Simulation summary

According to PBEsol+D3, the (11-20) surface of GeSiCSn in P3m1 (7.4 Å film) has a calculated energy band gap of 0.27 eV. At the PBE level, a (100)-oriented surface of In₂AlAs₂Sb in Imm2 (6.5 Å thick layer) shows an IP of 4.87 eV. At the AM05 level, the (0001) surface of Lu2S3 in R-3c (9.0 Å film) shows an IP of 6.84 eV. At the r2SCAN level, a Sc-on-Ti substitution in TiW in Cmmm (1 of 16 replaced) shows a N(E) within ~0.4 eV of EF of 1.168 states/eV per atom.